Simulation summary

Mo-Cr compound Mo3Cr in P4/mmm; HISS; mean magnitude of the group velocity on the Fermi surface 5.074 10⁵ m/s
Tb-Tl compound TbTl3 in Pm-3m; DFT (PBEsol) (remark: not the ground state; doubtful); mean magnitude of the group velocity on the Fermi surface 1.856 10⁵ m/s; spin polarization near EF -77.08 %
Zr-Fe-In compound Zr2FeIn in P4/mmm; DFT-LDA (remark: doubtful); mean magnitude of the group velocity on the Fermi surface 2.535 10⁵ m/s
Ca-Pt-Au compound Ca2PtAu in P4/mmm; OFR2; mean magnitude of the group velocity on the Fermi surface 6.790 10⁵ m/s
magnesium indium nitride (Mg2InN) in R-3m; TM (remark: doubtful); mean magnitude of the group velocity on the Fermi surface 5.410 10⁵ m/s
Mg-Sc-Ir compound MgSc2Ir in P4/mmm; TM (remark: doubtful); mean magnitude of the group velocity on the Fermi surface 3.985 10⁵ m/s
titanium telluride (Ti3Te) in Pm-3m; mBEEF (remark: doubtful); mean magnitude of the group velocity on the Fermi surface 2.510 10⁵ m/s
Ca-Pb compound CaPb in P4/mmm; HSE06 hybrid DFT (remark: doubtful); mean magnitude of the group velocity on the Fermi surface 11.29 10⁵ m/s